First-principles data

compound & space group & method & magnetic moment [μ_B/atom] & lab value \\
\hline
Ca1 Pd2 Si2 & I4/mmm & r2SCAN & 0.00 & - \\
RbFeF3 & Cmmm & r2SCAN+U & 0.00 & RbFeF3 (phase not stated): saturation moment per atom 0.103 μB (1.46 K, weak spontaneous moment) \\
LiNi6Ga6 & Immm & r2SCAN & 0.00 & - \\
Cs2 Pd1 S8 & I4₁/acd & r2SCAN+rVV10 & 0.00 & - \\